r2SCAN+rVV10 run on lone Zn atom on a substrate-free pristine 1T-ZrS2 single layer (remark: not checked against measurements) finished: barrier to pass through the sheet from where it lands = 2.75 eV
RPBE on rev-vdW-DF2 geometries run on one Re atom on free-standing monolayer 1H-TaS2 with one Ta vacancy (remark: not checked against measurements; the top is a crossing of two electronic states; a trap on the path costs more to leave; leaving the opening costs more; this method shows no barrier at that structure) finished: barrier to pass through the sheet from where it lands = -0.09 eV
r2SCAN+rVV10 run on Mo adatom on free-standing O-doped 1H-MoTe2 monolayer (one upper-face Te replaced by O) (remark: not checked against measurements; a trap on the path costs more to leave; from below, a trap on the path costs more to leave) finished: barrier to pass through the sheet from where it lands (from above) = 1.50 eV, barrier to pass through the sheet from where it lands (from below) = 0.81 eV
rev-vdW-DF2 on r2SCAN+rVV10 geometries run on Sb on free-standing graphene with an N_4 divacancy (N substituting rim carbons) (remark: not checked against measurements) finished: barrier to pass through the sheet from where it lands = 3.32 eV
HSE06+rVV10 on r2SCAN+rVV10 geometries run on Sb/GaSe monolayer with one upper-face Se monovacancy (one Sb atom, no substrate) (remark: not checked against measurements; may not be converged) finished: barrier to pass through the sheet from where it lands (from above) = 3.93 eV, barrier to pass through the sheet from where it lands (from below) = 0.63 eV
HSE06+rVV10 on r2SCAN+rVV10 geometries run on one Sn atom on a free-standing trigonal-prismatic (1H) MoS2 monolayer with two adjacent S top-bottom pairs missing (remark: not checked against measurements) finished: barrier to pass through the sheet from where it lands = 1.84 eV
rev-vdW-DF2 on r2SCAN+rVV10 geometries run on one Ir atom on free-standing monolayer 1H-MoS2 with three empty S columns about one ring (remark: not checked against measurements; may not be converged; leaving the opening costs more) finished: barrier to pass through the sheet from where it lands = 0.45 eV, barrier to pass through the sheet from its deepest site = 0.46 eV
rev-vdW-DF2 on r2SCAN+rVV10 geometries run on Rh/1H-WS2 free-standing monolayer with two adjacent top-face S monovacancies (one Rh atom) (remark: not checked against measurements) finished: barrier to pass through the sheet from where it lands (from above) = 3.83 eV, barrier to pass through the sheet from where it lands (from below) = 1.90 eV
r2SCAN+rVV10 run on one aluminum atom on an unsupported 1T-phase HfS2 monolayer with one sulfur vacancy on the upper side (remark: not checked against measurements) finished: barrier to pass through the sheet from where it lands (from above) = 2.28 eV, barrier to pass through the sheet from where it lands (from below) = 1.67 eV
r2SCAN+rVV10 run on lone In atom on a substrate-free pristine 1T-HfS2 single layer (remark: not checked against measurements; may not be converged) finished: barrier to pass through the sheet from where it lands = 5.75 eV
r2SCAN+rVV10 run on one cobalt atom on a free-standing graphene sheet with a 21.8° tilt boundary of 5- and 7-membered carbon rings (remark: not checked against measurements; assumes that the spin changes freely) finished: barrier to pass through the sheet from where it lands = 3.93 eV
RPBE on rev-vdW-DF2 geometries run on Ta single atom + V_S(top) + V_S(bottom), same column, in free-standing 1H-NbS2 monolayer (remark: not checked against measurements; a trap on the path costs more to leave) finished: barrier to pass through the sheet from where it lands = 1.28 eV
HSE06+rVV10 on r2SCAN+rVV10 geometries run on one Ta atom on free-standing monolayer 1T-HfS2 with two S vacancies, one in each face and as close as they can be (remark: not checked against measurements) finished: barrier to pass through the sheet from where it lands = 2.16 eV
HSE06-D3(BJ) on r2SCAN+rVV10 geometries run on one H atom on free-standing monolayer h-BN with a divacancy (remark: r2SCAN+rVV10 missed the one such barrier measured; only between two bound sites, not for getting free; leaving the opening costs more; partly strain, at r2SCAN+rVV10's lattice constant) finished: barrier to pass through the sheet from where it lands = 0.00 eV
r2SCAN+rVV10 run on one Ru atom on free-standing monolayer 1H-MoTe2 with O in place of one Te of the upper face (remark: not checked against measurements; a trap on the path costs more to leave; from below, a trap on the path costs more to leave; assumes that the spin changes freely) finished: barrier to pass through the sheet from where it lands (from above) = 1.53 eV, barrier to pass through the sheet from where it lands (from below) = 0.30 eV
r2SCAN+rVV10 run on Ag/1H-WSe2 free-standing monolayer with two adjacent top-face Se monovacancies (one Ag atom) (remark: not checked against measurements) finished: barrier to pass through the sheet from where it lands (from above) = 4.36 eV, barrier to pass through the sheet from where it lands (from below) = 2.65 eV